Computed values

Compound	Space group	Case	measured	Method	Remark	Result
the reaction CH3NH* → CH2NH* + H* on Si-terminated NiSi2(111)	-	-	-	rev-vdW-DF2	-	d_TS(C-H), breaking bond 1.93 Å; imaginary frequency of the transition state (magnitude, rigid slab) 300 cm^-1; transition-state net Bader charge of the adsorbate -0.84 e; zero-point vibrational energy correction to the forward reaction barrier -0.13 eV
α-GeSe	Pnma	S on Se's site	-	DFT-HSE06	-	nearest-neighbour S–Ge distance, charge state 0 2.40 Å; sulfur displacement from the lattice site in the 0 charge state 0.09 Å
hexagonal WC	P-6m2	free-standing [2-1-10] NW (diameter 1.54 nm), 52 atoms/cell, cell formula W26C26, 300 K, I ∥ wire axis	-	RPBE on rescaled r2SCAN geometries	not checked against measurements; functionals differ widely on its moments; its moments gain little, and may vanish with more k-points; the k-mesh may miscount a channel	ballistic Landauer conductance 10.9 G₀; area-normalized ballistic conductance 0.447 ×10¹⁵ S/m²; ballistic G/A as a fraction of the bulk value 1.63; CRTA conductivity divided by the bulk value at identical τ 1.31; ratio of majority-spin to total ballistic conductance 49 %
monoclinic HfO2(001) film on an amorphous SiO2 substrate	-	O atom (bonded to 2 Hf at 1.89 to 2.03 Å with an angle of 113°; 4.5 Å from the defect's centre; 0.3 Å into the monoclinic HfO2 from the interface) at an O vacancy with added 2 H (charge 0; 0.3 Å into the amorphous SiO2 from the interface) in a stack	-	r2SCAN ΔSCF on HSE06 geometries	atoms' shifts narrowly missed their lab check; one small model of the interface; atoms move off their sites	O 1s binding energy shift with respect to the same atom without the defect 0.10 eV
oxygen vacancy with incorporated hydrogen near the interface between amorphous Al2O3 and the amorphous InGa3Zn2O8 beneath it	-	depth in a-Al2O3 = 5.2 Å, relative to interface 1	-	DFT-HSE06	one site in one model; not checked against measurements	H binding energy at fixed charge state q = +1 (free-atom reference, positive = bound) 3.92 eV
surface reaction NH(ads) → H(ads) + N(ads) on Ru(10-11)	-	-	-	harmonic transition-state theory on r2SCAN+rVV10//rev-vdW-DF2	the same calculation in rev-vdW-DF2 missed its lab check on barriers	200 °C forward rate constant, log10(k/s⁻¹) 1.2; 300 °C forward rate constant, log10(k/s⁻¹) 3.3; 400 °C forward rate constant, log10(k/s⁻¹) 4.8; log10 k_b (s⁻¹ per site, unit coverages) at 300 °C 1.2
isolated system of one neutral gallium atom and one neutral rhodium atom	-	μ < 0 if Rh is δ−, lowest-energy electronic solution found	-	scalar-relativistic r2SCAN	-	dipole moment with the atoms 0.7 Å apart -1.05 D; dipole moment with the atoms 0.8 Å apart -1.17 D; dipole moment with the atoms 0.9 Å apart -1.41 D; dipole moment with the atoms 1 Å apart -1.39 D; dipole moment with the atoms 1.1 Å apart -0.62 D; dipole moment with the atoms 1.2 Å apart 0.69 D
Si0.5Ge0.5(100)-(2×1), with one H on each dimer atom, after adsorbing 4.9 HCl per nm²	-	1.23 nm² cell	-	r2SCAN+rVV10	a rebuilt layer, which a real surface needn't reach; one random arrangement of the alloy	mean Bader charge of lifted surface Si bonded to 3 Cl from the added atoms, before modification 0.96 e; mean Bader charge on the modified surface, lifted Si bonded to 3 added Cl 2.26 e; average pre-modification Si–Ge bond distance over the unbroken backbonds of lifted surface Si coordinated to 3 added Cl 2.443 Å; mean intact Si–Ge back-bond length after modification for a raised surface Si atom bound to 3 added Cl 2.371 Å
m-HfO2	-	Y-on-Hf substitution (YHf), charge 0, spin 1/2, about C1 symmetry, nucleus: O with 2 Hf at 1.99 to 2.10 Å and 1 Y at 2.16 Å, 2.9 Å from the atom with the most spin	-	PBEsol on HSE06 geometries	a lower, rearranged state exists	isotropic hyperfine parameter a for ¹⁷O -4.11 MHz; ¹⁷O axial hyperfine parameter b with A∥ = a + 2b -7.84 MHz; e²qQ/h for ¹⁷O -1.03 MHz; ∫(ρ↑ − ρ↓) dV over the atom's Voronoi cell 0.051 electrons
gas-phase dissociative electron attachment e⁻ + Nb(vinyl)F4 → Nb(vinyl)F3 + F⁻	-	-	-	B2GP-PLYP-D3(BJ)//ωB97X-D3(BJ)	not checked against measurements	reaction threshold energy from thermochemistry at 0 K 2.01 eV
InGaZnO4 quenched into the amorphous state at 270 K ps⁻¹	-	In atom (bonded to 5 O; 3.81 Å from the defect) at interstitial H (charge +1; as a hydroxyl; nearest metals Zn at 2.4 Å, Zn at 2.6 Å, In at 2.7 Å, Ga at 3.0 Å and In at 3.0 Å)	-	DFT-r2SCAN	such values missed their lab check, which had only other elements; a learned potential made the glass; includes a lasting rearrangement of the glass	¹¹⁵In quadrupolar coupling constant C_Q 328 MHz; asymmetry η_Q of the quadrupole coupling tensor 0.26
ZrO2:Ca (Pca2₁, 3.12% cation-site substitution, 1.56% of O sites vacant for charge balance)	-	(001) film, -1% biaxial strain, Zr31CaO63 SQS cell, homogeneous polarization switching via the tetragonal phase	-	r2SCAN+rVV10	-	transition-state cell volume normalized per cation site 33.62 Å^3; calculated bandgap (at the transition state) 4.25 eV
Heusler LuCu2In	Fm-3m	-	a = 6.509 Å (MnCu2Al type)	DFT-PBEsol	-	lattice parameter a 6.448 Å
bare tungsten(110)	-	reaction HfCp(NMe2)3 → Hf(C5H5)(NMe2)2* + NMe2* (HfCp(NMe2)3 = (cyclopentadienyl)tris(dimethylamido)hafnium) at a full inhibitor layer of benzenethiol (bound by PhSH → C6H5* + S* + ½ H2; 2.0 per nm²), in-plane cell area 1.48 nm²	-	r2SCAN+rVV10	not checked against measurements; the inhibitors move aside, over an unknown barrier	transition-state energy relative to the separated reactants 1.49 eV; activation barrier from the adsorbed state 2.54 eV; ΔE‡ shift of the TS level by the inhibitor (inhibited − uninhibited, best site on each) 4.46 eV; ΔE_rxn (separated reactants → adsorbed products) 0.64 eV
amorphous SiO2 with 4.1 OH per nm²	-	C atom (in C6H16NSi; bonded to 3 H and C; one of 4 alike) of reacted SiH3(NiPr2) (split into C6H16NSi (on O) and H (on Si)), coverage 0.69 per nm²	-	r2SCAN on r2SCAN+rVV10 geometries	one small patch, and a learned potential made the glass; the surface is metastable, as it has a lower form; other products may be lower	Bader charge on C in the ground state 0.04 e; Bader charge of C with the core hole (hole charge included) -1.10 e; Bader electron gain ΔN of the adsorbate in response to core ionization (overestimates the transferred charge) 0.05; initial-state C 1s CLS range over like atoms (max − min) 0.32 eV
the gas-phase dissociative ionization e⁻ + InCp → In + Cp⁺ + 2 e⁻	-	-	-	r2SCAN-D4//ωB97X-D3(BJ)	not checked against measurements	reaction threshold energy from thermochemistry at 0 K 11.31 eV